Ag1 S2 (Pa-3) by r2SCAN → mass density 4.80 g cm⁻³, energy relative to the most stable decomposition products -18 meV atom⁻¹, cohesive energy 3.01 eV atom⁻¹, DOS(EF) 0.44 per eV per atom
Tl2PbO4 (Pnma) by r2SCAN → mass density 10.85 g cm⁻³, cohesive energy 3.50 eV atom⁻¹
Hf4 S8 Sr1 (C2/m) by Meep, on r2SCAN → wire-grid polarisation extinction ratio for 248 nm light 13.0 dB, transmittance of the wire-grid polariser at a wavelength of 248 nm 64 %
Ga1 Nb1 Pt6 (P4/mmm) by r2SCAN → compression modulus 249 GPa
La2 Pd6 Zn1 (P-3m1) by r2SCAN with the coupling to phonons → Sommerfeld coefficient γ (r2SCAN, SOC-corrected where applicable) 6.38 mJ/(mol K²)
Mg4Te3S (Pmm2) by r2SCAN → net magnetic moment μ 0.00 Bohr magnetons per atom
La2GdO3 (Immm) by r2SCAN → mass density 8.26 g cm⁻³, energy relative to the most stable decomposition products 67 meV atom⁻¹, cohesive energy 6.42 eV atom⁻¹, DOS(EF) 0.49 per eV per atom
C1 N1 Ti2 (R-3m) by optB86b-vdW → formation energy -1.48 eV atom⁻¹